NaCuS (P4/nmm) by HSE06 hybrid DFT → calculated band gap 1.61 eV
KTlCu4Nb2S8 (Pm), biaxial ε∥ = +2%, (100) plane by r2SCAN meta-GGA → calculated band gap 1.74 eV
MgAgIn (F-43m) by HSE06 hybrid DFT → calculated band gap 0.00 eV
YZnIn2 (C2/m) by optB88-vdW → calculated band gap 0.00 eV
HfZrS4 (C2/m), uniaxial strain ε = -1.5% along [010] by MN12-L → calculated band gap 1.32 eV
TeAsCl (P3m1) by DD-r2SCANH → calculated band gap 1.81 eV
CuScGeS4 (I-4) by TASK → calculated band gap 1.75 eV
Sb2Se2BrCl (Cm) by rVV10 → calculated band gap 0.76 eV